transition state of the gas-phase silylation Co(EtCp)2 + SiH4 → Co(EtCp)(SiH3) + EtCpH, quartet path; EtCpH: 1-ethylcyclopentadiene
functional: ωB97X-D3(BJ)
magnitude of the imaginary frequency: 1395 cm-1
Co-H distance (additional bond between the two reactants): 1.92 Å
Co-H Mayer bond order (additional bond between the two reactants): 0.18
total Hirshfeld charge on the first reactant's atoms: 0.10 e
net spin population on the first reactant's atoms: 2.94

NbN [P-6m2], dissolved Hf, rich limits set by the pure elements or spontaneous vacancies, ignoring other compounds
functional: optB86b-vdW on r2SCAN geometries
remark: the same calculation in r2SCAN missed its lab check
equilibrium activation energy of diffusion by Nb vacancies, from its most stable site (Nb-rich): 6.48 eV
equilibrium activation energy of diffusion by Nb vacancies, from its most stable site (N-rich): 3.81 eV

dissociation of adsorbed RhO(CH₂CHCHCH₂) into adsorbed Rh(CH₂CHCHCH₂) and O on Rh(100)
functional: RPBE//rev-vdW-DF2
activation barrier from the adsorbed reactant: 0.08 eV

theta-TaN(0001) terminated by Ta, ordered monolayer of the carboxylic acid C13H26O2 (R-COOH → RCOO* + ½ H2, R = dodecyl), surface density 5.38 molecules per nm², 2 in each cell
functional: rev-vdW-DF2
remark: this kind of calculation missed its lab check; such tilts were far too large; a carboxylate has bent over, and binds through its carbon too
mean tilt of the tails from the surface normal: 28.5 degrees